First-principles data

[hybrid DFT (HSE06)] HgS2Zn (space group Pmn2_1, No. 31), (100) face, 9.8 Å film: calculated lowest direct bandgap = 2.206 eV
[hybrid DFT (HSE06)] CsRbTlSb (space group Imm2), (010) surface, 6.2 Å film: calculated lowest direct bandgap = 0.580 eV
[DFT (LDA)] C2F6O6S2Zn (space group R-3, No. 148): calculated lowest direct bandgap = 6.040 eV
[hybrid DFT (HSE06)] Ba3Cu2O5 (space group Immm), (010) surface, 6.1 Å film: calculated lowest direct bandgap = 1.186 eV
[hybrid DFT (HSE06)] AsCaMgSbSr (space group Cmc2_1, No. 36), (110) face, 8.7 Å film: calculated lowest direct bandgap = 1.255 eV
[hybrid DFT (HSE06)] Cs5CuBi2 (space group R-3m), (11-20) surface, 12.9 Å film: calculated lowest direct bandgap = 0.562 eV
[hybrid DFT (HSE06)] Sr2LuNbO6 (space group P21/c), (010) surface, 11.6 Å film: calculated lowest direct bandgap = 4.544 eV
[rev-vdW-DF2] RbAuS2 (space group P4/mbm): calculated lowest direct bandgap = 1.612 eV